crystal & space group & functional & calculated widest gap near the Fermi level [eV] & calculated gap between filled and empty levels [eV] \\
\hline
Zn$_{3}$Se$_{2}$Te & Imm2, orthorhombic & r2SCAN & 1.573 & 1.573 \\